DFT results

crystal	symmetry	system	method	remark	result
P4O7S	Cm, #8	-	r2SCAN+rVV10	-	formation enthalpy -1.68 eV/atom
Rb2HgTe2	C2/m, #12	-	r²SCAN	-	high-frequency relative permittivity 4.18
TiCoH3	Cmcm, #63	-	r²SCAN	-	crystal density 5.33 g/cm³; cohesive energy of the solid 3.59 eV/atom; density of states at the Fermi energy 0.303 per eV per atom
Li4Cd3ZnP4	I-42m, #121	gap: HSE06, wavelength: 1550, thickness: 500	r2SCAN with independent particles and HSE06's gap	-	spread of the absorption onset energy E_onset between polarisations 0.04 eV; abs. coeff. (1550 nm) 0.00 per μm; maximum theoretical power conversion efficiency (PCE) of a solar absorber layer 500 nm thick 27.9 %; high-frequency dielectric constant ε_∞ in the independent-particle approximation 8.76
Sc2CN	R-3m, #166	-	r²SCAN	-	volume per atom 12.1 Å^3/atom
Na2PtS2	C2/m, #12	-	evGW0	-	calculated band gap 2.40 eV
Na2Sr2Hg	P4/nmm	-	r²SCAN	-	width of the transparency window above the lowest plasmon 0.00 eV; width of the hyperbolic energy window 0.00 eV; CIELAB chroma 14; lightness in CIE L*a*b* colour space 90; a* value -5; b* 13
TlC2N3	Imm2, #44	-	r2SCAN+rVV10	-	net magnetization 0.00 μB per atom
Sc2H3Cl2	R-3m, #166	-	r2SCAN+rVV10	-	calculated band gap 0.00 eV
TeSe	P3221, #154	-	an optimally tuned hybrid (PBE-based, with a spin-orbit correction)	-	excess of the minimum direct energy gap over E_g as predicted by the optimally tuned hybrid 0.04 eV
CdB21N21	P-6	-	r2SCAN+D4	-	volume per atom 11.6 Å^3/atom
Ba4Cd21Te5	P321, #150	wavelength: 633, thickness: 10	r2SCAN+rVV10	-	smallest eigenvalue of the plasma frequency tensor 0.08 eV; ratio of the second-largest to the largest principal plasma energy 1
NbS2I2	P-1, #2	-	r2SCAN+rVV10	-	crystal density 4.73 g/cm³; cohesive energy of the solid 3.95 eV/atom
WAl3	C2/m, #12	-	r²SCAN	-	formation enthalpy -0.20 eV/atom
Li11Si6As5Te22	P1, #1	-	HSE06	-	calculated E_g (direct) 1.73 eV
BaMn2P2	I4/mmm, #139	-	HSE06	-	calculated band gap 1.03 eV
NaLi2AlF6	R-3, #148	-	r2SCAN+rVV10	without LO-TO splitting	highest Γ-point phonon frequency 611 cm⁻¹
CaMn2As2	P63/mmc, #194	-	r²SCAN	-	formation enthalpy -0.88 eV/atom
NaAgIn4Pb	P4/mmm, #123	-	r²SCAN	-	net magnetization 0.00 μB per atom
Na4Sn3O8	P4132	-	r²SCAN	-	formation enthalpy -1.88 eV/atom
LaAcO2Te	P4/nmm, #129	temperature: 300	Boltzmann equation in PET-MAD, on a structure that the potential relaxed and DFT didn't	-	orientationally averaged κ_ph at T = 300 K from the BTE with MLIP force constants 8.89 W m-1 K-1; largest principal value of the lattice thermal conductivity tensor at 300 K (machine learning interatomic potential, phonon BTE) 11.50 W m-1 K-1; κ_L along the lowest-κ direction at 300 K (MLIP, BTE) 3.66 W m-1 K-1; κ_L,max/κ_L,min at 300 K (MLIP, BTE) 3.14; average isotopically pure lattice thermal conductivity at 300 K (BTE, machine-learning potential) 9.07 W m-1 K-1; average phonon linewidth-to-frequency ratio at 300 K from the Boltzmann transport equation with a machine-learned interatomic potential 1.2 %
K2LiCu2S3	Amm2, #38	-	r²SCAN	-	formation enthalpy -0.88 eV/atom
SrPd2As2	I4/mmm	wavelength: 633, thickness: 10	PBEsol, for the best-conducting or the mean polarisation	-	first plasmon energy E_p (best-conducting or mean polarisation) 3.31 eV
Ac4Sn3	I-43d, #220	-	r2SCAN+rVV10	-	volume per atom 37.6 Å^3/atom